With HSE06, we obtain for a (001) slab of SrCa2Te3 (space group Immm) (6.8 Å film) a CBM depth below vacuum of 2.95 eV.
Calculations on a (11-20) slab of cesium dibromoiodate(I) (CsIBr2) (space group R-3m) (16.1 Å film) with r2SCAN yield a CBM depth below vacuum of 4.01 eV.
Calculations on the (010) surface of Ga2Al3As4Sb (space group Imm2) (4.1 Å film) with HSE06 yield a CBM depth below vacuum of 3.51 eV.
Calculations on a sheet of H4Al2Si2O9 (space group P1) (2 layers) with rev-vdW-DF2 (remark: doubtful) yield a CBM depth below vacuum of 7.07 eV.
Calculations on the (010) surface of GaAl2AsSb2 (space group Cm) (4.2 Å film) with N12 yield a CBM depth below vacuum of 3.40 eV.
With r²SCAN+D3(BJ)-ATM, we obtain for the (010) surface of BiNbO4 (space group C2/c) (16.8 Å film) a CBM depth below vacuum of 4.71 eV.
Calculations on an atomically thin sheet of LiTlCl4 (space group C2/m) (3 layers) with TASK yield a CBM depth below vacuum of 5.42 eV.
Calculations on the (010) surface of Cd2Hg2ZnS5 (space group Cm) (8.1 Å film) with SOGGA yield a CBM depth below vacuum of 4.43 eV.
With r2SCAN, we obtain for a (010) slab of LiVF4 (space group Cmmm) (10.0 Å film) a CBM depth below vacuum of 5.47 eV.
With HISS, we obtain for an atomically thin sheet of RhPCl2 (space group P3m1) (3 layers) (remark: doubtful) a CBM depth below vacuum of 6.14 eV.
With vdW-DF-C09, we obtain for a (110) slab of KSrBr3 (space group Cmcm) (12.6 Å film) a CBM depth below vacuum of 2.19 eV.
With r2SCAN, we obtain for a (001) slab of Ba2TaN3 (space group C2/c) (13.2 Å film) a CBM depth below vacuum of 1.40 eV.